Computed values

Task: estimate the LDA result for monoclinic InB2NSb2 [Cm, No. 8] (remark: doubtful: the average over energy may be far from the value at the Fermi level itself, and can even change the other way).
Answer: average DOS within approximately ±0.4 eV of the Fermi level 0.104 states/eV per atom